Simulation summary

Crystal; Symmetry; Functional; Remark; Result
BaNiIr2; R-3m; r²SCAN; -; "R(450 nm) 55 %; R(550 nm) 56 %; R(633 nm) 57 %; R(650 nm) 59 %"
AcO₆TaTi; C2; r²SCAN + SOC; -; "spin splitting of the valence band 47 meV; SOC-induced conduction-band spin splitting 1 meV"
CoMgNi; Imma; r²SCAN; -; "stiffness matrix element C11 251 GPa; stiffness matrix element C12 63.4 GPa; stiffness matrix element C13 99.9 GPa; stiffness matrix element C22 213 GPa; stiffness matrix element C23 84.0 GPa; stiffness matrix element C33 201 GPa"
BaInSnSr; Amm2; r²SCAN; -; "absorptive part of the interband relative permittivity at 3 eV 9.8; absorptive part of the interband relative permittivity at 5 eV 5.2"
Nb₆O₂₁Sr₇; R3̄; r²SCAN; -; "mean Bader atomic volume of strontium 16.2 Å3; mean Bader atomic volume of niobium 9.3 Å3; mean Bader atomic volume of oxygen 13.5 Å3"
EuNb₄O₁₂Sr; Amm2; r²SCAN; -; magnetic moment per atom 0.38 μB per atom
Ba₃Si₂Zn₄; C2/m; r²SCAN; -; "mean Bader atomic volume of barium 29.2 Å3; mean Bader atomic volume of zinc 24.3 Å3; mean Bader atomic volume of silicon 30.8 Å3"
AgFO₂; C222₁; r²SCAN; -; "DOS effective mass md* of the conduction band 9.8 m0; Nc at 300 K 7.7e+20 cm⁻³; separation between the lowest conduction band and the next one of the same spin 0.18 eV; effective mass of holes 6.1 m0; valence band DOS mass 16 m0; valence band effective density of states Nv at 300 K 1.6e+21 cm⁻³"
AgScSeSrTe₂; Cmcm; r²SCAN+rVV10; -; "DOS effective mass md* of the conduction band 0.73 m0; Nc at 300 K 1.6e+19 cm⁻³; energy offset of the second conduction band from the first 0.09 eV; effective mass of holes 0.40 m0; valence band DOS mass 0.49 m0; valence band effective density of states Nv at 300 K 8.6e+18 cm⁻³"
Sc₆Te₂W; P6̄2m; r²SCAN; -; "Sc 3d PDOS at EF (states/eV/Sc atom) 1.02; W 5d PDOS at EF (states/eV/W atom) 0.52; Te 5s PDOS at EF (states/eV/Te atom) 0.008; Te 5p PDOS at EF (states/eV/Te atom) 0.066"
AuSbTe₂; R3̄m; HSE; -; calculated band gap including spin-orbit coupling 0.00 eV
GaP₂S₃Y₆; C2/m; r²SCAN; metallic, and in good metals electrons carry most of the heat; "bulk modulus divided by modulus of rigidity 1.51; longitudinal sound velocity vL 5.83 km s⁻¹; transverse sound velocity 3.46 km s⁻¹; average speed of sound 3.83 km s⁻¹; Debye temperature 403 K; minimum lattice thermal conductivity κ_min 0.89 W/mK"
FeLi₃MnO₆; C2; HSE; -; "maximum absolute site-projected moment within Fe spheres 2.70 μ_B; maximum absolute site-projected moment within Mn spheres 2.60 μ_B"
Rb3BiNp2Te6; C2/m; r²SCAN+rVV10; -; "Rb 4p electron count per atom (filled states) 6.0; mean energy of the filled rubidium 4p states measured from the valence band edge -11.56 eV; Bi 6s electron count per atom (filled states) 2.0; mean energy of the filled bismuth 6s states measured from the valence band edge -10.95 eV; Bi 6p electron count per atom (filled states) 2.4; Np 6d electron count per atom (filled states) 1.9"
FK₅Mo₄O₁₄; C2/c; r²SCAN; -; "me* (2° from c*) 9.1 m0; b-axis electron effective mass 12 m0; me* at 2° from a 18 m0"
CeMg; P4/mmm; r²SCAN; -; "logarithmic derivative of the magnetic moment with respect to volume 0.44; bulk modulus −V(∂P/∂V) 31.9 GPa"